Computed values

At the PBEsol level, BaSc2Te4O12 (P-1, No. 2) (under uniaxial strain of -1.2% in the [100] direction) shows an energy at which optical absorption first reaches 10 per micrometre of 3.663 eV, a reflectance (589 nm) of 14.78 %, a real part of the complex refractive index at 589 nm of 2.249, an extinction coefficient k at 589 nm of 0.000, a real part of the complex refractive index at 193 nm of 1.969 and an extinction coefficient k at 193 nm of 1.373.
According to HSE06, InGaSTe (Ima2) (at 4.5 GPa) has a calculated band-gap energy of 0.33 eV.
At the PBEsol level, Mg4SeSTe2 (Ama2) shows a mean atomic volume of 28.5 Å³/atom.
According to PET-OMat-S (machine-learned potential), La4PdPt3Si4 (Cc, No. 9) has a compression modulus of 100 GPa.